When the L10 TiAl(101) / 7.2 O atoms per nm² / L10 TiAl(101) junction (bottom-to-top order, close-packed directions parallel, both leads aligned) is calculated with PBEsol (remark: the same calculation in r2SCAN missed its lab check; an idealized interface), the separation energy per unit area at the weakest plane is 2.42 J/m2.